First-principles data

Crystal	Symmetry	Case	Functional	Remark	E_form [eV/atom]	expt.
MgCdZnO3	#8	-	MACE-MPA-0 (machine-learned potential)	-	-1.81	-
NaLi5S6	#38	-	GGA-PBEsol	-	-0.91	-
LuThAl6	#187	-	r2SCAN+D3(BJ)-ATM	-	-0.41	-
calcium chloride (CaCl2)	#166	-	rev-vdW-DF2	-	-2.61	CaCl2 (Pnnm): formation enthalpy -795.8 kJ/mol
Pd2AuCu3Sn6	#146	-	r²SCAN	-	-0.19	-
ordered LiTa0.5Nb0.5O3	#146	-	r²SCAN	-	-2.87	-
FeMn	Pm-3m	-	SevenNet-0 (machine-learned potential)	-	0.06	-
TiPtSi2	#26	-	LDA	doubtful: it includes the strain energy of another functional's geometry	-0.56	-
ordered In0.5Ga0.5S0.5Se0.5	#160	freestanding sheet, 1 monolayer	r2SCAN+D4	doubtful: it includes the strain energy of another functional's geometry	-0.65	-
In6Ga6P9Sb2As	Pm	-	LDA	doubtful: it includes the strain energy of another functional's geometry	-0.22	-
strontium zirconate (SrZrO3)	#127	-	WC	doubtful: it includes the strain energy of another functional's geometry	-3.37	SrZrO3 (Pnma): formation enthalpy -422.6 kcal/mol (298 K)
ordered Mg0.25Zn0.75Te	#121	-	GGA-PBEsol	-	-0.49	-
RhCo	#166	-	PET-OMat-S (machine-learned potential)	-	0.07	-
ordered K0.5Na2.5SbO4	#3	-	GGA-PBEsol	-	-1.72	-
AlB3N4	-	sheet	PET-OMat-S (machine-learned potential)	-	-0.99	-
YSc5N6	#12	-	PET-MAD-S 1.6 (machine-learned potential)	-	-2.15	-
Na4CuPdF8	#2	-	LDA	doubtful: it includes the strain energy of another functional's geometry	-2.28	-
InGaBAs3	P3m1	-	PET-MAD-S 1.6 (machine-learned potential)	-	-0.05	-
Si3CGe2	#156	-	LDA	doubtful: it includes the strain energy of another functional's geometry	0.34	-
ordered RbCuCl1.5Br1.5	#8	-	PET-OMat-S (machine-learned potential)	-	-1.13	-
titanium orthosilicate (TiSiO4)	#150	-	GGA-PBE	-	-2.84	-
CdSn3O4	#38	freestanding sheet, 1 monolayer	LDA	-	-1.23	-
Hf3As2	#12	-	LDA	doubtful: it includes the strain energy of another functional's geometry	-0.92	-
ScInGaAlS6	Cm	-	LDA	doubtful: it includes the strain energy of another functional's geometry	-1.12	-